Simulation summary

| Compound | Space group | System | Functional | Remark | Result |
|---|---|---|---|---|---|
| gaseous Se(NHMe)2 | - | name: bis(methylamido)selenium | binary-encounter-Bethe (BEB) theory on G0W0 levels//ωB97X-D3(BJ) | not checked against measurements | electron-impact ionisation rate coefficient for Maxwellian electrons at kT = 2 eV 6.8e-16 m³/s; electron-impact ionisation rate coefficient for Maxwellian electrons at kT = 3 eV 4.5e-15 m³/s; electron-impact ionisation rate coefficient for Maxwellian electrons at kT = 5 eV 2.5e-14 m³/s; electron-impact ionisation rate coefficient for Maxwellian electrons at kT = 10 eV 1.2e-13 m³/s |
| platinum dialuminide | Fm-3m | F at a vacancy trap on the Pt sublattice, F at a site neighboring 2 Al | PBEsol on rescaled r²SCAN geometries | not checked against measurements; the lowest interstitial has a host atom off its site, which may take a high barrier to reach; in the undisturbed crystal it would dissolve less, bind to vacancies more strongly and perhaps move faster | binding energy of interstitial fluorine to the vacancy excluding ZPE (positive for attraction) 1.57 eV; E_b(F–vacancy) for interstitial F (positive = bound, incl. r²SCAN ZPE) 1.57 eV |
| a free-standing (111) film of 6 cation layers cut from polar orthorhombic (Pca21) Hf0.5Zr0.5O2 | - | polar axis c, Hf and Zr in alternate planes, with 1 × (OH⁻ added on the positive face and H⁺ added on the negative face), doped with 1 Si for Hf per 45 Å² cell, dopants in the outermost cation layer at the polarization's positive face | r²SCAN+rVV10 | not checked against measurements | average effective coordination number of Si 4.0; average bond length d_avg at the Si site 1.643 Å; average atoms-in-molecules (AIM) charge on silicon 3.20 e; average change in bond vectors far from the dopants 0.01 Å |
| first transition state in water for Si-N bond scission in the SiN cluster model SiH(OH)2-NHSiH3 by HF in combination with H3PO4 | - | 3 further explicit waters, etchant at 1 mol/L, its parts already together, associative path; at this point: Si-F forms and 2 H transfers | ωB97M-V/SMD//B3LYP-D4 | - | Si-N Wiberg bond order (bond to the leaving group) 0.51; net atomic charge of the silicon centre from intrinsic atomic orbitals 1.61 e; IAO atomic charge on the departing N atom -0.96 e; bond order (Wiberg) of the nascent Si–F bond 0.18 |
| O vacancy near the interface of an amorphous HfO2 layer on a WS2 monolayer | - | molecular O2 reference state, Fermi level at E_v of the WS2 monolayer, site bonded to 3 Hf lying 1.6 Å into amorphous HfO2 from interface 2 | HSE06+D3(BJ) | one site in one model; not checked against measurements | defect formation energy in charge state 0 6.01 eV |
| a-InGaZnO (In:Ga:Zn = 10:1:1) | - | O atom (bonded to 2 In and 1 Ga; 3.23 Å from the defect) at an O vacancy holding two H (charge 0; as two H on metals; the missing O was bonded to 2 Ga and 1 Zn; nearest metals Ga at 1.6 Å, Ga at 2.1 Å, Zn at 2.1 Å, Ga at 3.2 Å and In at 3.5 Å) | DFT-r2SCAN | such values missed their lab check; a learned potential made the glass; includes a lasting rearrangement of the glass | C_Q(¹⁷O) 4.98 MHz; asymmetry parameter of the nuclear quadrupole interaction 0.47 |
| amorphous gallium zinc oxide with an atomic Ga:Zn ratio of 5:1 | - | Ga atom (bonded to 4 O; 3.88 Å from the defect) at an O vacancy (charge +2; the missing O was bonded to 3 Ga; nearest metals Ga at 2.0 Å, Ga at 2.1 Å, Ga at 2.7 Å, Ga at 2.7 Å and Zn at 3.2 Å) | LAK on r²SCAN geometries | such values missed their lab check; a learned potential made the glass | ⁷¹Ga quadrupole coupling constant (C_Q) 17.4 MHz |
| amorphous SiO2 surface with an F coverage of 4.1 nm⁻² | - | etch step (*O)2SiF2 + CF3(g) → (*O)SiF2(CF3) + *O• (CF3• breaking the Si-O back bond, from the Si side; once the site has reacted with 1 HF), four-coordinate silicon site, initial bond distances 1.56 and 1.57 Å to fluorine, 1.60 and 1.60 Å to oxygen, 1.45 nm² cell | r²SCAN+rVV10 | one patch of a glass that a learned potential made; one site of one small amorphous model; the surface is metastable, as it has a lower form | d(Si–C) of the new bond in the product 1.91 Å |